DFT results

Co-Pd compound Co₃Pd₅ in Pmm2, orthorhombic by r²SCAN -> net magnetic moment μ 0.95 μB per atom
Mn-Fe-Co compound Mn₂Fe₃Co₂ in Cm, monoclinic by N12 -> net magnetic moment μ 1.68 μB per atom